First-principles data

Compound & Symmetry & System & Method & Result \\
\hline
trigonal Pt$_{2}$Ag intermetallic & P$\bar{3}$m1, trigonal & - & optB88-vdW & density of states within about 0.2 eV of the Fermi level 1.016 states/eV per atom; mean Fermi velocity 4.494 10⁵ m/s \\
tetragonal titanium rhodium silicide (TiRh$_{2}$Si) & I4/mmm, tetragonal & (100) face, t$_{film}$ = 5.9 Å & HSE12s+SOC & density of states within about 0.2 eV of the Fermi level 0.358 states/eV per atom \\
La3Pd2Si2N3 & I4/mmm & (100) surface, 3.9 Å film & GGA-PBEsol & density of states within about 0.2 eV of the Fermi level 0.299 states/eV per atom \\
orthorhombic Ti$_{5}$Cr intermetallic & Cmmm, orthorhombic & (100) face, t$_{film}$ = 4.5 Å & GGA-PBEsol & density of states within about 0.2 eV of the Fermi level 1.650 states/eV per atom \\